Computed values

formula, space group, method, result
O4 Pt1 Sr2, Cmmm, r²SCAN, hole eff. mass (directional harmonic avg.) 1.476 mₑ
Cd1 S3 Se1 Zn3, R3m, GGA-PBEsol, hole eff. mass (directional harmonic avg.) 0.303 mₑ; modulus of rigidity (Hill average) 27.31 GPa; Young's modulus (Voigt–Reuss–Hill average) 72.41 GPa; C11 110.8 GPa; C12 48.87 GPa